Computed values

formula, space group, case, functional, calculated Eg (direct) [eV]
Li3MoO3F3, R3, -2% biaxial strain in the (0001) plane, DD-PBE0, 7.439
rhombohedral Mg3HgS2Se2, R3m, -, r2SCAN, 1.562